Simulation summary

tetragonal SrTiO3 [I4/mcm], neutral O vacancy, O-rich; r2SCAN; defect formation energy 5.05 eV
Cu16CdFe7Sn8Se32 [I-42m]; r2SCAN, from the elastic constants; longitudinal sound speed of a polycrystal 4.14 km/s; shear sound speed of a polycrystal 2.08 km/s; Debye temperature from the elastic constants 241 K
Ba2BiSbO6 [R-3], (10-14) facet; r2SCAN; surface energy 0.70 J/m²
Ta3Te2 [I4/mmm]; vdW-DF3-opt2; exfoliation energy 29.62 meV/Å²
Ba2Sn(AsO4)2 [R-3m], (10-11) surface; r2SCAN; surface energy 0.29 J/m²
BiBe26Se27 [F-43m]; HSEsol; energy of formation -0.85 eV per atom
Ta5Al3C [P63/mcm], compare: mixture; PBEsol against the same mixture relaxed again; energy in PBEsol above the mixture of its competing phases 41 meV per atom
HfNCl [R-3m]; r2SCAN+rVV10; shear modulus 27 GPa; Young's modulus 71 GPa
Bi4O4Se3 [Amm2]; r2SCAN (remark: no self-trapped carrier was found); electron self-trapping energy 0.00 eV; self-trapping energy of an electron on a metal or metalloid 0.00 eV
Mn3Co4Ge [I4/mmm], (112) facet; RPBE; work function 3.95 eV
TlHf3N2 [P63/mmc]; r2SCAN; bulk modulus 181 GPa
Fe4Co3 [R-3m]; r2SCAN; density 8.35 g/cm³; energy above competing phases 90 meV/atom; cohesive energy 4.79 eV/atom; states at Fermi level 0.47 per eV per atom
Ca6HfO8 [Fm-3m]; r2SCAN; electronic permittivity by r2SCAN 3.39
NbW4 [R-3m], (01-15) facet; r2SCAN; surface energy 3.30 J/m²
Y6Ag5Tl [Cmmm], (010) facet; r2SCAN; surface energy 1.04 J/m²
Ru3Rh4 [I4/mmm]; r2SCAN; energy of formation 0.02 eV per atom
PdSiSe3 [C2/m]; G0W0 with spin-orbit coupling; calculated band gap 2.00 eV
Nb3Al2C [P4132], interstitial C; r2SCAN; binding energy of one added C atom -1.74 eV; volume that one added C atom takes up 6.3 Å³; change of the cell's net moment with one C atom added 0.00 μB
Sn16(AsF3)(BF4)7F25 [Cm], (10-1) facet; r2SCAN+rVV10; surface energy 0.18 J/m²
Bi2TeSe5 [Cmcm]; r2SCAN+rVV10; calculated band gap 0.00 eV
Cd3BeSe4 [I-42m]; the study of doping limits (r2SCAN+rVV10, against HSE06's band edges); n-type doping limit below the conduction-band bottom -0.38 eV; p-type doping limit above the valence-band top -0.27 eV
RbWOBr4 [C2]; r2SCAN+rVV10; largest atomic moment 0.31 μB; magnetisation 0.00 T; lead of parallel spins over the best other order -2 meV per magnetic atom
La5Ge3 [P63/mcm], (0001) surface, another cut; r2SCAN; work function 2.19 eV
La4SnO8 [C2/m]; r2SCAN+U+rVV10; density 6.62 g/cm³; energy above competing phases 192 meV/atom
GaAl2As3 [Cc]; HSE06; calculated least direct gap 2.42 eV; calculated band gap with spin-orbit coupling 1.95 eV
TiFe5 [F-43m]; r2SCAN; mean surface energy of the equilibrium shape 2.50 J/m²; flatness of the equilibrium shape 1; elongation of the equilibrium shape 1; sphericity of the equilibrium shape 0.98; formation energy of a 5 nm particle 0.139 eV per atom
antiperovskite Ca3GeN, (110) facet; r2SCAN; surface energy 0.90 J/m²
Ag9Si2O8(NO3) [P1]; r2SCAN; bulk modulus 78 GPa
Sc3AuN [Imma], (100) facet; r2SCAN; work function 2.81 eV
GaSbO4 [Cmmm]; r2SCAN; bulk modulus 210 GPa
BeSiSb2 [I-42d], (100) facet; r2SCAN+rVV10; ionization potential 5.17 eV
La2Mo2O9 [P1]; an optimally tuned hybrid (PBE-based); tuned share of exact exchange at short range 22.6 %; spread of the Wannier function that it's tuned on 1.56 Å²